Crystal; Symmetry; Functional; Bulk elastic modulus [GPa]
Fe3 Sn2; R-3m, No. 166; PBEsol; 119
Cr1 Cu1 Rh1 Se4; Imma, No. 74; r2SCAN; 90